DFT results

r²SCAN+rVV10 predicts that Ba$_{4}$PtBi$_{2}$ in I$\bar{4}$2d, #122 has a density of 7.07 g/cm³, an energy above competing phases of 58 meV/atom and a cohesive energy of 3.91 eV/atom. r²SCAN+rVV10 gives Bi$_{2}$O$_{2}$(TeO$_{3}$) in C2/c, #15 a density of 8.01 g/cm³, an energy above competing phases of -9 meV/atom and a cohesive energy of 4.05 eV/atom. Measurements on Bi2O2(TeO3) (smirnite, Aem2) find a density of 7.78 g/cm³ (specific gravity). DFT-r2SCAN gives Rb$_{3}$Ba$_{4}$AgHf$_{4}$Nb$_{4}$O$_{24}$ in P$\bar{4}$3m, #215 a density of 7.16 g/cm³, an energy above competing phases of 20 meV/atom and a cohesive energy of 6.42 eV/atom. DFT-r2SCAN gives MgNiZn in Cmcm, #63 a density of 5.97 g/cm³, an energy above competing phases of 120 meV/atom, a cohesive energy of 2.75 eV/atom and a states at Fermi level of 0.30 per eV per atom. r²SCAN+rVV10 gives ordered Dy$_{5}$Se$_{5.5}$S$_{1.5}$ in P2/m, #10 a density of 7.23 g/cm³, an energy above competing phases of 11 meV/atom and a states at Fermi level of 0.12 per eV per atom. DFT-r2SCAN predicts that LiCuBe6Al in I41md has a density of 2.94 g/cm³, an energy above competing phases of 21 meV/atom, a cohesive energy of 3.62 eV/atom and a states at Fermi level of 0.23 per eV per atom. DFT-r2SCAN gives MgHf$_{2}$N$_{3}$ in Cmmm, #65 a density of 10.46 g/cm³, an energy above competing phases of 3 meV/atom, a cohesive energy of 6.57 eV/atom and a states at Fermi level of 0.15 per eV per atom. r²SCAN+D4 predicts that Ti$_{2}$CBr$_{2}$ in P$\bar{3}$m1, #164 has a density of 5.13 g/cm³, an energy above competing phases of -27 meV/atom and a states at Fermi level of 0.24 per eV per atom. DFT-r2SCAN gives FeCo2 in I4/mmm a density of 8.55 g/cm³, an energy above competing phases of 7 meV/atom, a cohesive energy of 4.85 eV/atom and a states at Fermi level of 0.62 per eV per atom. r²SCAN+D3 gives LiBaAsSe$_{3}$ in P$\bar{3}$, #147 a density of 4.74 g/cm³ and an energy above competing phases of 67 meV/atom. r²SCAN+rVV10 predicts that LiMg6Ga2AlTe9 in Cm has a density of 4.02 g/cm³, an energy above competing phases of 36 meV/atom and a cohesive energy of 3.19 eV/atom. DFT-HSE06 gives NdTeF in P4/nmm, #129 a density of 7.22 g/cm³ and an energy above competing phases of 51 meV/atom.